Within r²SCAN+D3(BJ), La4C4SO3 [Cm] (remark: doubtful: it includes the strain energy of another functional's geometry) is found to have a formation energy of -1.88 eV/atom. ZrHf2Ru [P4mm] was studied in PET-OMAD-S (machine-learned potential), where its formation energy equals -0.31 eV/atom.